formula & case & method & remark & mean bulk-based ionization potential (IP) of the top and bottom surfaces [eV] \\
\hline
free-standing Hf0.5Zr0.5O2 slab (parent phase: tetragonal P42/nmc, orientation: (110), cation layers: 6) & Miller indices referred to a 3.6 × 3.6 × 5.2 Å cell, alternating Hf and Zr planes, under -1.5% biaxial strain, clean surfaces & HSE06 on r²SCAN+rVV10 geometries & this method missed its lab check; it may have no barrier to the lower form; only metastable; the k-mesh can miss a band edge & 8.98 \\